Computed values

The germanium-tantalum pair (Ge_Zr–Ta_Zr) in monoclinic zirconium oxide (P2_1/c, No. 14) (charge 0, spin 1/2, about C1 symmetry, nucleus: Ge with 3 O at 1.84 to 1.86 Å, part of the defect and with the most spin) was studied in r²SCAN on HSE06 geometries (remark: this charge is never the stable one), where its quadrupole coupling eQVzz/h of ⁷³Ge equals 31.2 MHz and its net spin on the atom (in its Voronoi cell) equals 0.474 electrons.

The iron-lithium pair (Fe_Ga–Li_Ga) in beta-gallia (C2/m, No. 12) (ground-state configuration in each charge state) was studied in DFT (r2SCAN) (remark: its two charges lie on unlike sites or axes; not checked against measurements), where its transition level above valence band (0/-1) equals 0.52 eV, its pressure coefficient of the transition level's height above the valence band (0/-1) equals 5 meV/GPa and its pressure coefficient of the transition level's depth below the conduction band (0/-1) equals 40 meV/GPa.

Within LDA on r²SCAN+rVV10 geometries, a free-standing (101) film of 6 cation layers cut from anatase (I41/amd) TiO2 (2×1 cell, bare, doped with 2 Ga for Ti and 1 O vacancy per 39 Å² cell, dopants in the outermost cation layer) (remark: not checked against measurements) is found to have a solution energy (taking up β-Ga2O3 and giving off rutile TiO2) of 0.584 eV per Ga and a change on doping in the vacuum-level step (face near the dopants minus far face) of -0.43 eV.

Within r²SCAN on HSE06 geometries, the silicon-tungsten pair (Si_Hf–W_Hf) in m-hafnium dioxide (charge 0, spin 1, about C1 symmetry, nucleus: Hf with 7 O at 2.07 to 2.30 Å, 3.33 Å from the atom with the most spin) is found to have a net spin on the atom (in its Voronoi cell) of 0.006 electrons.

Within r²SCAN on r²SCAN+rVV10 geometries, a surface Cu atom (bonded to H and 9 Cu; 0.1 Å above the adsorbate-free surface's top heavy atom; one of 3 alike) beside the adsorbed product of the step B2H6 → H* + B2H5* (B2H6 dissociates at its B-H bond) on adsorbate-free Cu(111) (adsorbed at an areal density of 1.14/nm²) (remark: the product may have lower forms) is found to have a Bader charge of Cu (ground state) of 0.07 e and a Bader charge of Cu (with the core hole, counting its charge) of 0.56 e.

An O atom (bonded to 1 In, 1 Ga and 1 Zn; 2.66 Å from the defect) at interstitial H (charge -1; as H on metal; nearest metals Zn at 1.7 Å, Zn at 1.8 Å, Zn at 1.9 Å, Ga at 3.5 Å and In at 3.5 Å) in amorphous In-Ga-Zn oxide (In:Ga:Zn = 2:1:3) was studied in DFT (r2SCAN) (remark: such values missed their lab check; a learned potential made the glass; usually not the lowest form at this charge; includes a lasting rearrangement of the glass), where its quadrupole coupling C_Q of ¹⁷O equals 4.97 MHz and its field-gradient asymmetry η equals 0.12.

An O atom (neighbours Ga at 1.86 Å (which has 5 O), Ga at 1.89 Å (5 O), Ga at 1.91 Å (4 O)) in In-Ga-O in the amorphous phase (In:Ga at. ratio 1:5) (undefected host, quenched structure no. 6, broadening width 1 eV, energies corrected to reproduce the experimental peak in ZnO) was studied in r²SCAN with a full core hole (remark: such values missed their lab check; a learned potential made the glass), where its onset of the O K-edge absorption (where the cross-section reaches 0.25 Mb) equals 532.94 eV, its centroid of the O K-edge absorption (over 528 to 548 eV) equals 538.74 eV, its peak energy of the O K-edge absorption (1st of 3 peaks) equals 534.9 eV, its peak energy of the O K-edge absorption (2nd of 3 peaks) equals 539.9 eV and its peak energy of the O K-edge absorption (3rd of 3 peaks) equals 545.2 eV.

bulk AlAs (F-43m) in which 3.12% of the aluminum sites are occupied by carbon (impurity density 6.8×10²⁰ cm⁻³) (periodically repeated neutral dopants, lattice constants fixed at the undoped r2SCAN values, no SOC) was studied in HSE06 on r²SCAN geometries (remark: not checked against measurements), where its share of the conduction band edge on C equals 3.8 % and its spin splitting of the conduction band edge (minority minus majority) equals 0.042 eV.

Within DFT (r2SCAN), an O atom (bonded to 4 Zn; 3.37 Å from the defect) at two interstitial H from a split H2 (charge 0; as one H on metal and a hydroxyl; the metals nearest to either H are Zn at 1.6 Å, Zn at 2.4 Å, Zn at 2.5 Å, In at 2.6 Å and In at 2.7 Å) in amorphous In-Zn oxide (In:Zn = 1:5) (remark: not checked against measurements; a learned potential made the glass; includes a lasting rearrangement of the glass; with the core hole its sign may differ) is found to have an initial-state O 1s binding-energy shift (relative to its element's mean in the defect-free film) of 0.23 eV and an initial-state O 1s binding-energy shift (relative to the same atom without the defect) of 0.09 eV.

Within r²SCAN on HSE06 geometries, Zn on Al's site next to Zr on Al's site in wurtzite AlN (P63mc) (charge -1, spin 1/2, about Cs symmetry, nucleus: Al with 4 N at 1.86 to 1.91 Å, 3.32 Å from the atom with the most spin, mean of 2 alike) is found to have a quadrupole coupling eQVzz/h of ²⁷Al of -3.29 MHz and a net spin on the atom (in its Voronoi cell) of 0.011 electrons.

GaSb (F-43m) at 6.25% Cd occupancy of the Ga site (1.1×10²¹ Cd atoms per cm³) (regular array of uncharged dopant atoms, r2SCAN+rVV10-optimized cell of the undoped host, spin-orbit effects omitted) was studied in TASK on r²SCAN geometries (remark: the same calculation in HSE06 missed its lab check), where its calculated change in the band gap (undoped host with as many holes in jellium) equals 0.002 eV, its rise of the absorption edge (undoped host with as many holes in jellium) equals 0.732 eV, its optical effective mass (undoped host with as many holes in jellium) equals 0.336 m_e and its unscreened plasma energy (undoped host with as many holes in jellium) equals 2.12 eV.

Within G0W0@ωB97X-D3(BJ)//ωB97X-D3(BJ), gaseous Ga(NCO) (name: (isocyanato)gallium) is found to have a binding energy of occupied level 1 (counted from the highest, with levels of like energy grouped) of 10.3 eV.

Within HSE06 on r²SCAN geometries, heavily zinc-doped germanium (Fd-3m, 3.12% of sites substituted, 1.4×10²¹ cm⁻³) (periodically repeated neutral dopants, lattice constants fixed at the undoped r2SCAN values, no SOC, L-point conduction band edge) (remark: this method missed its lab check; the band edge that is followed isn't the host's outermost in this method) is found to have a calculated change in the band gap on doping (between the host-like band edges) of -0.201 eV.

A surface Zn atom (bonded to 3 O, and to C of the adsorbate; 0.7 Å below the adsorbate-free surface's top heavy atom) beside intact adsorbed Pt(MeCp)Me3 on InGaZnO4 (amorphous, 6.9 surface OH per nm²) (adsorbed at an areal density of 0.86/nm²) was studied in r²SCAN ΔSCF on r²SCAN+rVV10 geometries (remark: its lab check passed, but had no case like this; one small patch, and a learned potential made the glass; the surface is metastable, as it has a lower form; partly dissociated, with a bond stretched by over 18%; its calibration, in a metal, may not carry over; a bond of the surface opens), where its core-level Zn 2p3/2 binding energy (from the vacuum level of the adsorbate-free surface, calibrated to one measured line) equals 1026.38 eV.

Within r²SCAN+rVV10, a surface Al atom (bonded to 3 O and H; 0.4 Å above the adsorbate-free surface's top heavy atom) beside intact adsorbed SiH3Cl on bare, unpassivated (0001) surface of the α polymorph of Al2O3 (adsorbed at an areal density of 0.73/nm²) (remark: partly dissociated, with a bond stretched by over 18%; at best metastable, as a reacted form is lower; a bond of the surface opens) is found to have a shortest bond length Al-O of 1.68 Å, a longest bond length Al-O of 1.84 Å and a bond length Al-H of 1.70 Å.

Within r²SCAN-D4/SMD//B3LYP-D4, the splitting of Si(OSiH3)2(OH)-OH (model cluster for SiO2) at its Si–O bond by the HF2⁻ anion together with the NH4⁺ cation in aqueous medium (reactants plus 3 explicit H2O, preformed etchant complex conc. 1 M, associative mechanism, alt. to lowest path found) (remark: this method missed its lab check) is found to have a Gibbs energy barrier at 25 °C (largest rise from the reactants or any minimum reached first) of 60.3 kJ/mol.

Zr-doped wurtzite AlN with Zr on 6.25% of cation sites and charge-compensating vacancies on 2.08% of cation sites (uniform switching path through layered-hexagonal, (0001) film, ε_biax = 0%, one quasirandom Al44Zr3N48 cell) was studied in DFT (r2SCAN) (remark: not checked against measurements), where its switching barrier equals 335.8 meV per formula unit, its energy of the reversed state relative to the start, with the dopants left in place equals 0.1 meV per formula unit and its spontaneous polarization (half the charge switched along c) equals 125.7 μC/cm².

Within rev-vdW-DF2, a bilayer of α-In2Se3-type In2Te3 (fourfold side down) on α-In2Se3-type In2Te3 (fourfold side up) sliding from AcBbA BcCaB to AcBbA CaAbC stacking (sites lettered from the bottom, anions in capitals) (remark: not checked against measurements; a layer's own planes slip at some shifts, so it may keep its form only by symmetry; sensitive to the choice of valence shells; a change to the β form may be easier than sliding) is found to have a sliding barrier of 25.82 meV per unit cell and a sliding barrier per area of 1.578 meV/Å².

Ni(cyclo[C(CHCH3)CHCHCHCH])(EtCp) adsorbed on Ni/Si-terminated NiSi(111) precovered with 1.3 (EtCp) per nm² (1.54 nm² cell) was studied in r²SCAN+rVV10//rev-vdW-DF2 (remark: the same calculation in rev-vdW-DF2 missed its lab check on clean surfaces; an adsorbed state may be short-lived), where its change in adsorption energy from the clean surface (positive if weaker) equals 0.89 eV.

the reaction TiCpCl3* → TiCpCl2* + Cl* on Al-terminated γ-TiAl(110) precovered with 6.6 H per nm² (surface cell area 1.37 nm²) was studied in rev-vdW-DF2 (remark: this method missed its lab check on clean surfaces' barriers; counts from the reactant's rearranged layer; the top may be too high, as its layer is in a higher form than the reactant's), where its energy of the transition state relative to the gas-phase reactant equals -1.65 eV.

Within LDA + Kubo-Greenwood on PBEsol geometries, random substitution of aluminum by zirconium in ruthenium aluminide (RuAl) (Pm-3m, No. 221) (12% of Al sites, equivalent to 6.1 per 100 total lattice sites, no thermal vibrations, isotropic average) is found to have a residual resistivity of 25.4 μΩ cm and a residual resistivity per defect concentration of 4.1 μΩ cm per % of sites.

hydrogen-occupied oxygen vacancy (one H) in amorphous SnO2 (0 charge state, H–Sn bond lengths 1.80 Å and 1.94 Å, shortest H···O distance 2.49 Å) was studied in DFT (r2SCAN) (remark: a learned potential made the glass), where its Bader charge of H equals -0.40 e.

N on O's site next to a vacancy of O in HfSiO4 (I41/amd) (in its lowest form at each charge) was studied in DD-r²SCAN (remark: not checked against measurements), where its lowest principal value of the elastic dipole (positive if it expands the crystal) (charge -1, Fermi level at the valence band top) equals -3.7 eV, its middle principal value of the elastic dipole (positive if it expands the crystal) (charge -1, Fermi level at the valence band top) equals 0.2 eV and its highest principal value of the elastic dipole (positive if it expands the crystal) (charge -1, Fermi level at the valence band top) equals 0.5 eV.

the reaction Ir(EtCp)(CO)2* + O* → Ir(EtCp)(CO)* + CO2* on Ir(111) precovered with 7.4 O per nm² (surface cell area 1.61 nm²) was studied in harmonic transition-state theory on optB88-vdW//rev-vdW-DF2 (remark: the same calculation in rev-vdW-DF2 missed its lab check on clean surfaces' barriers; may be too fast, as any rise to the separated fragments isn't counted), where its log10 of the forward rate constant in s⁻¹ (200 °C, per site at unit coverages) equals -5.4, its log10 of the forward rate constant in s⁻¹ (300 °C, per site at unit coverages) equals -2.1 and its log10 of the forward rate constant in s⁻¹ (400 °C, per site at unit coverages) equals 0.1.